Computed values

optB88-vdW gives MnFePtNi5 intermetallic [P4/mmm] (biaxial ε_∥ = -3%, (100) plane) a magnetic moment per atom of 1.19 μB/atom.

PBE predicts that MnLi2Sn intermetallic [Fm-3m] has a magnetic moment per atom of 1.08 μB/atom.